At the r2SCAN level, an O atom (bonded to 3 In and 1 Zn; 2.69 Å from the defect) at an O vacancy holding one H (charge -1; as H on metal; the missing O was bonded to 3 In; nearest metals In at 2.0 Å, In at 2.2 Å, In at 2.3 Å, Ga at 3.2 Å and Zn at 3.6 Å) in amorphous InGaZnO4 of low density (4.75 g/cm³) (remark: such values missed their lab check; a learned potential made the glass; it may ionize in a larger cell; metals trap two of the electrons, and in HSE06 such forms are almost never as stable as charge +1) shows a ¹⁷O quadrupole coupling constant (C_Q) of 1.96 MHz and an EFG asymmetry parameter η of 0.53.